Simulation summary

compound, space group, method, remark, enthalpy of mixing ΔH_mix from the R-3m end members Ta2CrFe3 and Ta2CrRu3 [meV per atom]
monoclinic Ru2FeCrTa2, "C2/m, #12", mBEEF, doubtful: it includes the strain energy of another functional's geometry, -35.02